rhombohedral Ti3Pb2S2 [R-3m]; SevenNet-0 (machine-learned potential); frequency of the lowest Γ-point optical mode (negative values denote imaginary frequencies): 60.42 cm-1
orthorhombic Al3As2Sb [Imm2], +2% uniaxial strain along [010], other dimensions held; MACE-MPA-0 (machine-learned potential); frequency of the lowest Γ-point optical mode (negative values denote imaginary frequencies): 79.34 cm-1